DFT results

CdSnSSe (R3m, #160) by DFT (PBEsol) => GH 24.77 GPa, Hill Young's modulus EH 66.05 GPa, C11 101.9 GPa, C12 51.20 GPa, C13 51.05 GPa, C33 85.47 GPa
PdNi2 (P-3m1, #164) by EAM (force field) => lowest zone-center optical phonon frequency (negative if imaginary) 83.93 1/cm
YGaAlN3 (P3m1, #156) by DFT (PBE) => harmonic mean of the directional hole effective masses 0.556 m0
Mg2ZnO3 (C2/m, #12), -3% (001) biaxial strain by DFT (PBEsol) => a-axis lattice constant 9.632 Å, unit-cell edge length b 2.904 Å, c 8.597 Å, ρ_calc 4.916 g cm⁻³, mean nearest-neighbor separation 2.056 Å, shortest Zn–neighbor distance in the first coordination shell 2.072 Å